According to r2SCAN, a cobalt atom occupying a manganese lattice site (Co_Mn) in L21 AlRh₂Mn (substitution level 1/8) has a DOS near EF (about ±0.4 eV) of 0.466 states/eV per atom, a DOS spin polarization near EF of 50.06 %, a net spin magnetisation per cell of 34.87 μB and a maximum atom-resolved spin moment of 3.869 μB. According to PBEsol, hexagonal Co₃La₃Sb (space group P6₃/m) has a DOS near EF (about ±0.4 eV) of 1.246 states/eV per atom, a DOS spin polarization near EF of -41.39 % and a maximum atom-resolved spin moment of 0.910 μB. At the r2SCAN+rVV10+SOC level, A15 trimolybdenum silicide shows a DOS near EF (about ±0.4 eV) of 0.437 states/eV per atom. According to PBEsol, the neutral strontium vacancy (V_Sr) in monoclinic La₂SrP (space group Cm) (36-atom supercell) has a DOS near EF (about ±0.4 eV) of 1.286 states/eV per atom. At the TASK level, a neutral Nb-on-Hf antisite in HfNb2VC4 (space group I4/mmm) (32-atom cell) shows a DOS near EF (about ±0.4 eV) of 0.400 states/eV per atom. According to HSE06, Ga substituting for Al (12-fold site) in CoAl4 (space group I4/mmm) (1 in 36) has a DOS near EF (about ±0.4 eV) of 0.324 states/eV per atom. According to vdW-DF-cx, neutral antisite strontium on the magnesium sublattice (Sr_Mg) in tetragonal In₇MgSr₂ (space group P4̄m2) (40-atom supercell) has a DOS near EF (about ±0.4 eV) of 0.333 states/eV per atom. According to PBEsol, tetragonal Al₃TiN₄ (space group I4/mmm) has a DOS near EF (about ±0.4 eV) of 0.267 states/eV per atom.